{"compound": "zinc-blende GaP", "space_group": "F-43m", "system": "Mg on Ga's site next to O on P's site, charge 0, atom: P with 3 Ga at 2.32 to 2.35 Å and 1 Mg at 2.52 Å, 2.5 Å from the defect", "method": "HSE06 ΔSCF on r²SCAN geometries", "remark": "such values missed their lab check, which had only other elements; one k-point can split like atoms by about 0.3 eV", "P 2p BE shift vs. pristine crystal [eV]": -0.55}
{"compound": "zinc-blende indium(III) phosphide", "space_group": "No. 216", "system": "Si_{In}–O_{P} complex, charge 0, atom: P with 1 Si at 2.28 Å and 3 In at 2.58 to 2.62 Å, 2.3 Å from the defect", "method": "PBEsol ΔSCF on r²SCAN geometries", "remark": "such values missed their lab check, which had only other elements; one k-point can split like atoms by about 0.3 eV", "P 2p BE shift vs. pristine crystal [eV]": 0.28}